{"formula": "Sr2RuH6", "sg": "Fm-3m, #225", "xc": "r2SCAN", "weight fraction released as H2 in the first step [%]": 2.14}
{"formula": "elpasolite K2LiAlH6", "xc": "r2SCAN", "weight fraction released as H2 in the first step [%]": 3.13}